When Cr substituting for Sn in ilmenite CdSnO3 (R-3) (1 in 8) is calculated with hybrid DFT (HSE06), the calculated E_gap (HOMO-LUMO) is 2.406 eV, the total spin magnetic moment of the cell is 2 Bohr magnetons and the largest atomic spin magnetic moment is 2.057 Bohr magnetons. When neutral V_La in Cl2F2La2Se (R-3m, No. 166) (simulation box of 28 atoms) is calculated with HSE06+D3(BJ) (remark: doubtful: the cell, or its vacuum, may be too small for this result), the calculated maximum bandgap in the neighbourhood of the Fermi energy is 1.760 eV, the calculated E_gap (HOMO-LUMO) is 1.100 eV, the total spin magnetic moment of the cell is 1 Bohr magnetons and the largest atomic spin magnetic moment is 0.723 Bohr magnetons.